First-principles data

At the LDA level, ordered AlP$_{0.5}$As$_{0.5}$(11$\bar{2}$0) surface (space group R3m) (7.9 Å slab) (remark: doubtful: it includes the strain energy of another functional's geometry) shows a γ$_{surf}$ of 0.95 J m⁻².
According to PET-OMAD-S (machine-learned potential), the (100) face of PtPdSi$_2$ (platinum palladium silicide) (space group Pmn2$_1$) (5.3 Å slab) has a γ$_{surf}$ of 1.60 J m⁻².
At the PBE level, the (11-20) surface of PdAg3 (space group P-6m2) (7.1 Å film) (remark: doubtful: it includes the strain energy of another functional's geometry) shows a γ$_{surf}$ of 1.11 J m⁻².
According to PBEsol, the (10$\bar{1}$0) face of Sc$_2$GaN$_3$ (scandium gallium nitride) (space group P$\bar{3}$m1) (5.5 Å slab) (remark: doubtful: it includes the strain energy of another functional's geometry) has a γ$_{surf}$ of 2.27 J m⁻².
At the PET-MAD-S 1.6 (machine-learned potential) level, MnP-type RhGe(100) surface (11.3 Å slab) shows a γ$_{surf}$ of 2.03 J m⁻².
At the AM05 level, ordered Hf$_{0.5}$Ti$_{0.5}$Si(010) surface (space group P2$_1$/m) (5.5 Å slab) (remark: doubtful: it includes the strain energy of another functional's geometry) shows a γ$_{surf}$ of 2.09 J m⁻².
At the PBEsol level, the (11$\bar{2}$0) face of MgZn$_2$Te$_3$ (magnesium zinc telluride) (space group P3m1) (6.5 Å slab) shows a γ$_{surf}$ of 0.35 J m⁻².
At the LDA level, the (100) face of Fe-Co-Ni compound FeCoNi (space group I4mm) (3.7 Å slab) (remark: doubtful: it includes the strain energy of another functional's geometry) shows a γ$_{surf}$ of 3.42 J m⁻².
At the PBE level, ordered Sn$_{0.5}$Si$_{0.5}$O$_2$(100) surface (space group P$\bar{4}$2$_1$m) (9.1 Å slab) shows a γ$_{surf}$ of 0.74 J m⁻².
According to PBEsol, the (010) face of Au-Cu-Sn compound AuCuSn$_2$ (space group Pnnm) (3.6 Å slab) has a γ$_{surf}$ of 0.66 J m⁻².
At the optB86b-vdW level, the (001) face of Ru$_2$Si (ruthenium silicide) (space group Pnma) (3.7 Å slab) (remark: doubtful: it includes the strain energy of another functional's geometry) shows a γ$_{surf}$ of 2.75 J m⁻².
At the EAM (force field) level, the (001) face of Au-Ag compound Au$_3$Ag$_2$ (space group Immm) (21.5 Å slab) shows a γ$_{surf}$ of 0.90 J m⁻².
At the EAM (force field) level, the (110) face of Fe-Pt-Ni compound FePtNi$_2$ (space group Pmmm) (8.5 Å slab) shows a γ$_{surf}$ of 2.19 J m⁻².
According to r²SCAN, body-centered cubic Mo(110) surface (6.6 Å slab) has a γ$_{surf}$ of 3.11 J m⁻². Experiment gives Mo (bcc, Im-3m) a mean surface energy of 2.2 J/m².
At the MACE-MPA-0 (machine-learned potential) level, the (100) face of Co$_2$NiSi$_6$ (cobalt nickel silicide) (space group Immm) (7.6 Å slab) shows a γ$_{surf}$ of 1.48 J m⁻².
At the PET-MAD-S 1.6 (machine-learned potential) level, the (110) face of K-Tl-Bi compound KTl$_2$Bi (space group Fm$\bar{3}$m) (5.8 Å slab) shows a γ$_{surf}$ of 0.19 J m⁻².
According to PBE, Zn$_3$SSe$_2$(10$\bar{1}$0) surface (space group P6$_3$mc) (10.3 Å slab) has a γ$_{surf}$ of 0.29 J m⁻².
At the PBE level, the (0001) surface of Ni2In3 (space group P-3m1) (21.5 Å film) shows a γ$_{surf}$ of 0.99 J m⁻².
At the WC level, the (0001) surface of Ni3Sn (space group P63/mmc) (10.5 Å film) (remark: doubtful: it includes the strain energy of another functional's geometry) shows a γ$_{surf}$ of 1.63 J m⁻².
At the PBE level, the (110) surface of zinc-blende GaAs (space group F-43m) (10.2 Å film) shows a γ$_{surf}$ of 0.57 J m⁻². In experiments on it, the surface energy is 0.76 J/m² ((110) face, fracture surface energy).
According to PET-OMAD-S (machine-learned potential), cubic InN(110) surface (3.5 Å slab) has a γ$_{surf}$ of 1.23 J m⁻².
According to PBEsol, the (10$\bar{1}$0) face of HfN (hafnium nitride) (space group P6$_3$/mmc) (10.8 Å slab) has a γ$_{surf}$ of 2.44 J m⁻².
At the PET-OMat-S (machine-learned potential) level, ordered Ta$_{0.5}$Nb$_{0.5}$C(010) surface (space group C2/m) (7.9 Å slab) shows a γ$_{surf}$ of 2.85 J m⁻².
According to PET-MAD-S 1.6 (machine-learned potential), Na$_2$Bi$_2$S$_3$Te(010) surface (space group Cm) (10.4 Å slab) has a γ$_{surf}$ of 0.50 J m⁻².
At the PBE level, the (10$\bar{1}$0) face of NbC (niobium carbide) (space group P6$_3$/mmc) (16.2 Å slab) shows a γ$_{surf}$ of 2.50 J m⁻². As measured, NbC (Fm-3m) has a mean surface energy of 2.35 J/m².
According to SevenNet-l3i5 (machine-learned potential), the (0001) face of Sc$_2$O$_3$ (scandium oxide) (space group R$\bar{3}$c) (4.7 Å slab) has a γ$_{surf}$ of 1.30 J m⁻².
At the PBE level, the (110) face of Au-In-Sn compound AuInSn (space group I4mm) (4.7 Å slab) shows a γ$_{surf}$ of 0.38 J m⁻².
According to PET-OMAD-S+D3(BJ) (machine-learned potential), the (010) surface of Ga4PAs3 (space group Cm) (8.0 Å film) has a γ$_{surf}$ of 0.98 J m⁻².
According to PBE, the (010) face of PtNiSi$_2$ (platinum nickel silicide) (space group Pmc2$_1$) (17.6 Å slab) has a γ$_{surf}$ of 1.97 J m⁻².
According to MACE-MPA-0 (machine-learned potential), the (001) surface of FeTi2S2Se2 (space group C2/m) (10.5 Å film) has a γ$_{surf}$ of 0.99 J m⁻².
At the PBEsol level, the (010) surface of Ta2AsP (space group Imm2) (3.4 Å film) (remark: doubtful: it includes the strain energy of another functional's geometry) shows a γ$_{surf}$ of 2.05 J m⁻².
According to vdW-DF2, the (0001) surface of TiTa2 (space group P-3m1) (5.7 Å film) (remark: doubtful: it includes the strain energy of another functional's geometry) has a γ$_{surf}$ of 2.39 J m⁻².